Simulation summary

When rhombohedral BaSrPtZn(11-20) (space group No. 160) (8.9 Å thick layer) is calculated with SevenNet-0 (machine-learned potential), the γ_surf is 0.35 J/m2.
When hexagonal Y4ZnC2Bi(11-20) (space group No. 187) (9.1 Å thick layer) is calculated with DFT-LDA (remark: doubtful: it includes the strain energy of another functional's geometry), the γ_surf is 1.19 J/m2.
When tetragonal CaIrNiP2(1 0 0) (space group No. 119) (3.9 Å thick layer) is calculated with r2SCAN+rVV10, the γ_surf is 1.27 J/m2.
When a (0 0 1) slab of orthorhombic Sc2Se3 (scandium sesquiselenide) (space group No. 70) (17.1 Å thick layer) is calculated with PET-MAD-S 1.6 (machine-learned potential), the γ_surf is 0.51 J/m2.
We ran optB86b-vdW on hexagonal MgNi2In(10-10) (space group No. 194) (11.1 Å thick layer) (remark: doubtful: it includes the strain energy of another functional's geometry) and found that its γ_surf is 1.83 J/m2.
We ran r²SCAN on tetragonal LaAu2Zn2(1 0 0) (space group No. 139) (8.2 Å thick layer) and found that its γ_surf is 1.10 J/m2.
We ran r2SCAN+rVV10 on the (100) surface of Fe2ZnAl (space group I-4m2) (3.6 Å film) and found that its γ_surf is 2.10 J/m2.
When orthorhombic Rb2CuVS4(0 1 0) (space group No. 70) (16.6 Å thick layer) is calculated with GGA-PBEsol, the γ_surf is 0.28 J/m2.
We ran r2SCAN+D4 on monoclinic In4AlAs3Sb2(0 1 0) (space group No. 8) (6.5 Å thick layer) (remark: doubtful: it includes the strain energy of another functional's geometry) and found that its γ_surf is 0.65 J/m2.
When the (10-10) surface of Ta2Fe3Ga (space group P63/mmc) (8.3 Å film) is calculated with r²SCAN, the γ_surf is 2.98 J/m2.
When tetragonal V4W3Mn(1 1 0) (space group No. 123) (6.4 Å thick layer) is calculated with r²SCAN, the γ_surf is 3.26 J/m2.
When tetragonal TaNi4Al5(1 0 1) (space group No. 123) (11.2 Å thick layer) is calculated with HSE (remark: doubtful: it includes the strain energy of another functional's geometry), the γ_surf is 2.39 J/m2.
When monoclinic HfW3C4(0 1 0) (space group No. 12) (7.8 Å thick layer) is calculated with HSEsol+SOC (remark: doubtful: it includes the strain energy of another functional's geometry), the γ_surf is 3.28 J/m2.
When tetragonal Hf2Zn(1 0 0) (space group No. 139) (11.2 Å thick layer) is calculated with GGA-PBEsol, the γ_surf is 2.11 J/m2.
We ran HSE12+SOC on rhombohedral KNaHg2Br6(11-20) (space group No. 148) (7.1 Å thick layer) (remark: doubtful: it includes the strain energy of another functional's geometry) and found that its γ_surf is 0.02 J/m2.
We ran PET-OMat-S (machine-learned potential) on the (001) surface of Ti2NbIn (space group Cmcm) (9.4 Å film) and found that its γ_surf is 1.66 J/m2.
When orthorhombic CuAsSe2(1 0 0) (space group No. 33) (3.8 Å thick layer) is calculated with PET-OMAD-S (machine-learned potential), the γ_surf is 0.11 J/m2.
We ran r2SCAN+D3(BJ) on a (11-20) slab of rhombohedral ScO (scandium(II) oxide) (space group No. 166) (13.1 Å thick layer) and found that its γ_surf is 1.43 J/m2.
When trigonal MgBe2P2(11-20) (space group No. 164) (9.1 Å thick layer) is calculated with HSE, the γ_surf is 0.94 J/m2.
We ran r²SCAN on tetragonal Ti4NbRu5(1 1 0) (space group No. 123) (8.7 Å thick layer) and found that its γ_surf is 2.63 J/m2.
When tetragonal K2NaNbO4(1 0 0) (space group No. 82) (5.7 Å thick layer) is calculated with GGA-PBEsol, the γ_surf is 0.19 J/m2.
When hexagonal CaCuBi(10-10) (space group No. 189) (18.6 Å thick layer) is calculated with HISS (remark: doubtful: it includes the strain energy of another functional's geometry), the γ_surf is 0.71 J/m2.
We ran HSE on rhombohedral FrKCl2(11-20) (space group No. 166) (11.7 Å thick layer) and found that its γ_surf is 0.19 J/m2.
We ran r²SCAN on cubic PtCu2Al(1 1 0) (space group No. 216) (6.3 Å thick layer) and found that its γ_surf is 1.56 J/m2.
When the (100) surface of CsSrCl3 (space group P4/mbm) (7.8 Å film) is calculated with GGA-PBEsol, the γ_surf is 0.23 J/m2.
When rhombohedral Y4AuCu2Zn(10-10) (space group No. 166) (5.7 Å thick layer) is calculated with r2SCAN+SOC (remark: doubtful: it includes the strain energy of another functional's geometry), the γ_surf is 1.21 J/m2.
When the (11-20) surface of MgLu2TiO6 (space group R-3) (5.4 Å film) is calculated with r2SCAN+rVV10, the γ_surf is 1.41 J/m2.
When monoclinic Bi2Si2O7(1 1 0) (space group No. 12) (5.6 Å thick layer) is calculated with GGA-PBEsol, the γ_surf is 0.71 J/m2.
We ran PET-OMat-S (machine-learned potential) on tetragonal BaNiAuP(1 0 0) (space group No. 129) (7.7 Å thick layer) and found that its γ_surf is 0.62 J/m2.
When a (10-10) slab of trigonal Hf2N (dihafnium nitride) (space group No. 164) (11.1 Å thick layer) is calculated with TM (remark: doubtful: it includes the strain energy of another functional's geometry), the γ_surf is 2.99 J/m2.
When the (10-10) surface of Au5CuSn6 (space group P-31m) (6.4 Å film) is calculated with HSE (remark: doubtful: it includes the strain energy of another functional's geometry), the γ_surf is 0.72 J/m2.
We ran MACE-MPA-0 (machine-learned potential) on trigonal MgAuP(11-20) (space group No. 156) (10.3 Å thick layer) and found that its γ_surf is 0.57 J/m2.